DFT results

Crystal & Case & Method & Remark & Result \\
\hline
amorphous Ga-Zn oxide (Ga:Zn = 5:1) & Ga atom (bonded to 4 O at 1.83 to 1.87 Å) (the highest in coupling of 3 such), defect-free, quenched sample 7 & r2SCAN & such values missed their lab check; a learned potential made the glass & NQCC C_Q for Ga-71 6.6 MHz; quadrupole asymmetry parameter η 0.83 \\
amorphous Ga$_{2}$O$_{3}$ & Ga atom (bonded to 4 O at 1.83 to 1.91 Å) (the higher in coupling of 2 such), pristine, quenched model 6 & r2SCAN & such values missed their lab check; a learned potential made the glass & NQCC C_Q for Ga-71 27.4 MHz; quadrupole asymmetry parameter η 0.35 \\
amorphous Ga-Zn-O with Ga:Zn = 2:1 & Ga atom (bonded to 4 O at 1.80 to 1.88 Å), pristine, quenched model 3 & HSE06 on r2SCAN geometries & such values missed their lab check; a learned potential made the glass & NQCC C_Q for Ga-71 -18.2 MHz \\
amorphous In-Ga-O with In:Ga = 1:5 & Ga atom (bonded to 5 O; 3.74 Å from the defect) at interstitial H (charge -1; as a hydroxyl; nearest metals Ga at 2.6 Å, In at 2.7 Å, Ga at 2.8 Å, Ga at 2.9 Å and Ga at 3.2 Å) & HSE06 on r2SCAN geometries & such values missed their lab check; a learned potential made the glass; metals trap two of the electrons, and in HSE06 such forms are almost never as stable as charge +1; includes a lasting rearrangement of the glass & NQCC C_Q for Ga-71 16.3 MHz \\
amorphous In-Ga-Zn oxide (In:Ga:Zn = 1:4:1) & Ga atom (neighbours O at 1.85, 1.86 and 1.95 Å; H at 1.61 Å; nearest metal Ga at 3.11 Å; 1.61 Å from the defect) at an O vacancy holding two H (charge +2; as one H on metal and a hydroxyl; the missing O was bonded to 2 Ga and 1 Zn; nearest metals Ga at 1.8 Å, Ga at 1.9 Å, Zn at 2.6 Å, Ga at 2.9 Å and Ga at 3.7 Å) & r2SCAN & such values missed their lab check; a learned potential made the glass; the sign means little, as η is near 1 & NQCC C_Q for Ga-71 18.7 MHz; quadrupole asymmetry parameter η 0.99 \\
amorphous Ga-Zn oxide (Ga:Zn = 1:1) & Ga atom (with a share of the trapped electrons; neighbours O at 1.90, 1.91 and 2.09 Å; nearest metal Zn at 2.52 Å; 1.62 Å from the defect) at an O vacancy (charge 0; the missing O was bonded to 2 Ga and 1 Zn; nearest metals Zn at 1.5 Å, Ga at 1.6 Å, Ga at 2.5 Å, Zn at 3.0 Å and Ga at 3.3 Å) & r2SCAN & such values missed their lab check; a learned potential made the glass; the sign means little, as η is near 1 & NQCC C_Q for Ga-71 31.9 MHz; quadrupole asymmetry parameter η 0.98 \\
amorphous In-Ga oxide (In:Ga = 1:2) & Ga atom (bonded to 4 O; 2.98 Å from the defect) at interstitial H (charge +1; as a hydroxyl; nearest metals Ga at 2.3 Å, Ga at 2.4 Å, In at 2.5 Å, Ga at 3.0 Å and In at 3.0 Å) & LAK on r2SCAN geometries & such values missed their lab check; a learned potential made the glass & NQCC C_Q for Ga-71 -16.7 MHz \\
a-InGaZnO$_{4}$ (cooling rate 3 K/ps) & Ga atom (bonded to 5 O; 3.23 Å from the defect) at interstitial H (charge -1; as a hydroxyl; nearest metals Ga at 2.4 Å, Ga at 2.4 Å, Zn at 2.6 Å, Ga at 3.2 Å and Ga at 3.3 Å) & HSE06 on r2SCAN geometries & such values missed their lab check; a learned potential made the glass; it may ionize in a larger cell; metals trap two of the electrons, and in HSE06 such forms are almost never as stable as charge +1; the sign means little, as η is near 1 & NQCC C_Q for Ga-71 -15.9 MHz \\